## Na2Ba2O3 (R-3m)
HSE06 results
theoretical least direct gap: 4.16 eV

## Sc2TeI4 (C2/m)
r2SCAN+rVV10 results
theoretical least direct gap: 1.36 eV

## Cs3Cu3P2 (R-3m)
HSE06 results
theoretical least direct gap: 2.04 eV
theoretical band gap with spin-orbit coupling: 1.86 eV

## Hf2GeSeS4 (P21/m)
HSE06 results
theoretical least direct gap: 1.15 eV
theoretical band gap with spin-orbit coupling: 1.04 eV

## Li2Ba2Sr2Sc2HfO8Te2 (I4/mmm)
HSE06 results
theoretical least direct gap: 3.48 eV
theoretical band gap with spin-orbit coupling: 2.99 eV

## orthorhombic GeS2 (Fdd2)
HSE06 results
theoretical least direct gap: 3.61 eV
theoretical band gap with spin-orbit coupling: 3.52 eV
lab value: GeS2 (amorphous): optical gap = 3.07 eV (298 K, Tauc gap)

## CuAl3Si2O9 (Cm)
r2SCAN+U+rVV10 results
theoretical least direct gap: 3.14 eV

## Y2HfO5 (P-1)
HSE06 results
theoretical least direct gap: 5.74 eV

## CaEu4C3P2 (Pnma)
r2SCAN results
theoretical least direct gap: 0.21 eV

## K2BiF7 (P2_1/c)
HSE06 results
theoretical least direct gap: 4.82 eV
theoretical band gap with spin-orbit coupling: 4.87 eV
density: 4.10 g/cm³
energy above competing phases: -24 meV/atom

## Mg3TeSe2 (Immm)
HSE06 results
theoretical least direct gap: 1.56 eV
theoretical band gap with spin-orbit coupling: 1.54 eV

## SnGeTe2 (R3m)
HSE06 results
theoretical least direct gap: 0.76 eV
theoretical band gap with spin-orbit coupling: 0.40 eV